Calculated properties

trigonal Ba4Ir2O9 (No. 164) was studied in r2SCAN meta-GGA, where its states at the Fermi level per eV per atom of its element (Ba 5d) equals 0.032, its states at the Fermi level per eV per atom of its element (Ir 5d) equals 0.65 and its states at the Fermi level per eV per atom of its element (O 2p) equals 0.12.